Simulation summary

1. (1 0 0)-oriented Bi$_2$MgTiZr$_2$ surface in Immm, orthorhombic, 4.2 Å slab: PBEsol vacuum work function 3.62 eV
2. BaAl2Te4 in I422, (100) surface, 12.7 Å film: PBEsol ionization potential 5.42 eV
3. Sr2F3Cl in R3m, (11-20) surface, 6.3 Å film: PBE calculated direct gap E$_g$,dir 4.728 eV
4. InN$_5$Sc$_2$Y$_2$ in R-3m, rhombohedral, $\mathrm{Se_{N}}$ center (next to 6 Sc), Se doping level: 6.67%: PBEsol calculated largest energy gap near the Fermi level 0.575 eV, calculated E$_{LUMO}$ − E$_{HOMO}$ 0.000 eV
5. Zr3Cu3AuPb2 in P-62m: SevenNet-l3i5 (machine-learned potential) elastic stiffness c44 25.96 GPa, maximum phonon frequency at Γ (simulation cell) 212.0 cm^-1
6. (1 1 0)-oriented chalcopyrite copper aluminum disulfide surface, 5.7 Å slab: PBE mean nearest-neighbor separation 2.237 angstrom, slab thickness between the outermost nuclei 4.400 angstrom, shortest interatomic distance 2.184 angstrom
7. ordered NbAs$_{0.5}$P$_{0.5}$ in Imm2, orthorhombic, $\mathrm{Si_{P}}$ center, Si doping level: 20%: RPBE (remark: doubtful) average DOS within approximately ±0.4 eV of the Fermi level 0.342 states/eV per atom
8. HfN$_3$NbZr in I4mm, tetragonal: PET-OMat-S (machine-learned potential) bulk modulus B$_0$ 261 GPa